First-principles data

Within MACE-MPA-0 (machine-learned potential), tetragonal Hf₄Se (I4̄2d) is found to have an elastic tensor component C44 of 25.48 GPa, a Poisson's ratio from the Hill-averaged bulk and shear moduli of 0.384, a polycrystalline longitudinal sound velocity of 3.774 km s⁻¹, a S-wave velocity of the polycrystalline material of 1.639 km s⁻¹ and a θD from the mean sound velocity of 199.0 K.
Within MACE-MPA-0 (machine-learned potential), NbMoN (P3m1) is found to have an elastic tensor component C44 of 14.78 GPa, a Poisson's ratio from the Hill-averaged bulk and shear moduli of 0.441, a polycrystalline longitudinal sound velocity of 5.806 km s⁻¹, a S-wave velocity of the polycrystalline material of 1.891 km s⁻¹ and a θD from the mean sound velocity of 274.8 K.
Within LDA, wurtzite CdTe (P6₃mc) is found to have an elastic tensor component C44 of 11.27 GPa, a Poisson's ratio from the Hill-averaged bulk and shear moduli of 0.365, a polycrystalline longitudinal sound velocity of 3.277 km s⁻¹, a S-wave velocity of the polycrystalline material of 1.510 km s⁻¹ and a θD from the mean sound velocity of 157.1 K. In experiments on CdTe (F-43m), the longitudinal speed of sound is 3.08 km/s. In experiments on CdTe (cubic, F-43m), the Debye temperature is 160 K. In experiments on CdTe (zincblende, F-43m), the Poisson's ratio is 0.41 and the transverse speed of sound is 1.7 km/s (300 K).
Within PET-OMAD-S (machine-learned potential), AlPtPd2 (C2/m) is found to have an elastic tensor component C44 of 92.13 GPa, a Poisson's ratio from the Hill-averaged bulk and shear moduli of 0.348, a polycrystalline longitudinal sound velocity of 4.680 km s⁻¹, a S-wave velocity of the polycrystalline material of 2.260 km s⁻¹ and a θD from the mean sound velocity of 311.7 K.
Within EAM (force field), triclinic Ta₄Pd (P1̄) is found to have an elastic tensor component C44 of 82.52 GPa, a Poisson's ratio from the Hill-averaged bulk and shear moduli of 0.347, a polycrystalline longitudinal sound velocity of 4.079 km s⁻¹, a S-wave velocity of the polycrystalline material of 1.973 km s⁻¹ and a θD from the mean sound velocity of 252.4 K.
rhombohedral Ca₂AuO₂Cl (R3̄m) was studied in r2SCAN, where its elastic tensor component C44 equals 15.86 GPa, its Poisson's ratio from the Hill-averaged bulk and shear moduli equals 0.346, its polycrystalline longitudinal sound velocity equals 4.377 km s⁻¹, its S-wave velocity of the polycrystalline material equals 2.126 km s⁻¹ and its θD from the mean sound velocity equals 267.1 K.
cubic IrPTe (P2₁3) was studied in PBEsol, where its elastic tensor component C44 equals 89.08 GPa, its Poisson's ratio from the Hill-averaged bulk and shear moduli equals 0.245, its polycrystalline longitudinal sound velocity equals 5.458 km s⁻¹, its S-wave velocity of the polycrystalline material equals 3.172 km s⁻¹ and its θD from the mean sound velocity equals 398.3 K.
tetragonal Sr₂BiF₂ (I4/mmm) was studied in PET-MAD-S 1.6 (machine-learned potential), where its elastic tensor component C44 equals 26.54 GPa, its Poisson's ratio from the Hill-averaged bulk and shear moduli equals 0.296, its polycrystalline longitudinal sound velocity equals 3.552 km s⁻¹, its S-wave velocity of the polycrystalline material equals 1.912 km s⁻¹ and its θD from the mean sound velocity equals 221.5 K.
tetragonal Ru₅Ir₄ (I4/mmm) was studied in PET-MAD-S 1.6 (machine-learned potential), where its elastic tensor component C44 equals 210.8 GPa, its Poisson's ratio from the Hill-averaged bulk and shear moduli equals 0.238, its polycrystalline longitudinal sound velocity equals 5.377 km s⁻¹, its S-wave velocity of the polycrystalline material equals 3.154 km s⁻¹ and its θD from the mean sound velocity equals 433.0 K.
Within PET-OMat-S (machine-learned potential), hexagonal FeZn₂Al₃Ga₃ (P6̄2m) is found to have an elastic tensor component C44 of 4.78 GPa, a max. Γ phonon freq. (computed cell) of 289.2 cm-1 and a Poisson's ratio from the Hill-averaged bulk and shear moduli of 0.404.
rhombohedral Ga₃B₂P₃Sb₂ (R3m) was studied in MACE-MPA-0 (machine-learned potential), where its elastic tensor component C44 equals 28.73 GPa, its Poisson's ratio from the Hill-averaged bulk and shear moduli equals 0.329 and its calculated Vickers hardness (empirical relation) equals 4.567 GPa.
Within PET-OMAD-S (machine-learned potential), tetragonal ordered Cd₀.₅Zn₀.₅S (I4̄2d) is found to have an elastic tensor component C44 of 35.26 GPa, a Poisson's ratio from the Hill-averaged bulk and shear moduli of 0.337, a polycrystalline longitudinal sound velocity of 4.674 km s⁻¹, a S-wave velocity of the polycrystalline material of 2.316 km s⁻¹ and a θD from the mean sound velocity of 277.1 K.